We ran r2SCAN-D4/SMD//B3LYP-D4 with no outer waters on the aqueous conversion of [Ca(C3H3O4)(H2O)6]⁺ (dodecahedral, singlet, ligand bound by 2 carboxyl O, protonated at carboxyl O) to [Ca(C3H3O4)(H2O)7]⁺ (dodecahedral, singlet, ligand bound by 1 carboxyl O, protonated at carboxyl O) (balanced by liquid water; ligand, in any protonation state: malonate) (remark: not checked against measurements) and found that its standard Gibbs energy change at 25 °C is 28.4 kJ/mol.
We ran LC-ωPBE-D3(BJ)/SMD//B3LYP-D4 with no outer waters on the aqueous conversion of [Y(C6H5O2)(H2O)6]²⁺ (dodecahedral, singlet, ligand bound by 1 phenolic O and 1 phenolic OH, protonated at coordinated phenolic O) to [Y(C6H5O2)(H2O)5]²⁺ (capped trigonal prismatic, singlet, ligand bound by 1 phenolic O and 1 phenolic OH, protonated at coordinated phenolic O) (balanced by liquid water; ligand, in any protonation state: catecholate) (remark: not checked against measurements) and found that its standard Gibbs energy change at 25 °C is 0.4 kJ/mol.